DFT results

Q: What does PBEsol give for indium arsenide (P63/mmc)?
A: The density of states N(E) averaged over approximately EF ± 0.2 eV is 0.392 states/eV per atom and the average electron speed at the Fermi level is 7.967 10⁵ m/s.

Q: What does rSCAN give for Pt5CuP (P4/mmm)?
A: The density of states N(E) averaged over approximately EF ± 0.2 eV is 0.720 states/eV per atom.

Q: What does LDA give for Ti2Co (I4/mmm) (-1.2% [110] uniaxial strain)?
A: The density of states N(E) averaged over approximately EF ± 0.2 eV is 0.940 states/eV per atom, the average electron speed at the Fermi level is 2.585 10⁵ m/s and the largest on-site spin moment is 0.000 μB.

Q: What does HSE06 give for Yb2AgAuIn4 (Amm2) (+3% strain along [010], no Poisson relaxation)?
A: The density of states N(E) averaged over approximately EF ± 0.2 eV is 0.255 states/eV per atom.

Q: What does optB88-vdW give for RuOCl2 (Immm) (under an applied pressure of 2 GPa)?
A: The density of states N(E) averaged over approximately EF ± 0.2 eV is 0.260 states/eV per atom and the average electron speed at the Fermi level is 6.854 10⁵ m/s.

Task: estimate the PBEsol+SOC result for PdPtFe6 (P-6m2).
Answer: density of states N(E) averaged over approximately EF ± 0.2 eV 1.313 states/eV per atom, largest on-site spin moment 2.743 μB and maximum absolute site-resolved orbital moment m_orb 0.079 μB

Q: What does PBEsol give for Pd3Al5 (Pmmm)?
A: The density of states N(E) averaged over approximately EF ± 0.2 eV is 0.283 states/eV per atom, the Hill-averaged shear modulus GH is 46.44 GPa, the VRH Young's modulus is 125.9 GPa, the ν (Hill average) is 0.355, the vL (polycrystal) is 5.636 km/s and the vt (polycrystal) is 2.672 km/s.

Q: What does r2SCAN give for CrCoPd6 (P4/mmm) (remark: not the ground state)?
A: The density of states N(E) averaged over approximately EF ± 0.2 eV is 1.326 states/eV per atom, the DOS spin polarization near EF is 2.86 % and the largest on-site spin moment is 3.361 μB.